DFT results

Li3Pb (Fm-3m) by PW91 -> density of states within about 0.2 eV of the Fermi level 0.332 states/eV per atom, mean Fermi velocity 8.175 10⁵ m/s, shear modulus (Hill average) 16.67 GPa, Young's modulus (Hill average) 41.25 GPa, elastic constant C11 34.25 GPa, elastic constant C12 22.12 GPa
HgMgSnSe2S2 (C2) by PET-OMAD-S (machine-learned potential) -> bulk modulus 26 GPa
Mn3Al (I4/mmm), on the lattice of Mn3Ga by PBE -> density of states within about 0.2 eV of the Fermi level 0.943 states/eV per atom, mean Fermi velocity 2.612 10⁵ m/s, spin polarisation near the Fermi level -49.67 %, largest spin moment on one atom 2.535 μB
B2NP (R3m), -1.5% biaxial strain in the (0001) plane by GFN1-xTB (tight binding) (remark: without LO-TO splitting) -> highest zone-center phonon 969 cm-1
Sn2Ge5Si5 (P1) by r2SCAN -> formation energy 0.09 eV/atom
Sn3Te2 (P21/m) by PBE -> lattice constant a 8.758 Å, lattice constant b 4.025 Å, lattice constant c 9.685 Å, density 6.109 g/cm³, mean distance to the nearest neighbour 3.091 Å, β of the conventional cell 103.2 °
Ge4TeSe3 (R3m), at 8 GPa by PET-OMAD-S (machine-learned potential) -> lowest optical phonon at the zone centre (negative if imaginary) 36.22 cm⁻¹
cubic SbRb3 by PBE+D3(BJ) -> formation energy -0.38 eV/atom
SnGe2SiO8 (P2/m) by MACE-MPA-0 (machine-learned potential) -> shear modulus (Hill average) 124.4 GPa, Young's modulus (Hill average) 312.1 GPa, Poisson's ratio (Hill average) 0.255, longitudinal speed of sound in a polycrystal 8.059 km/s, transverse speed of sound in a polycrystal 4.623 km/s, elastic Debye temperature 710.0 K
Pt2Mo-type VNi2, -0.5% biaxial strain in the (100) plane by LDA -> mean Fermi velocity 3.616 10⁵ m/s, energy relative to the unstrained cell 0.847 meV/atom, mean in-plane stress, positive in tension -2.321 GPa
RuO4 (C2/c), at 4 GPa by LDA -> volume 11.6 Å³/atom
MnCo7 (P4/mmm), +3% biaxial strain in the (001) plane by PBEsol -> magnetic moment 1.86 μB/atom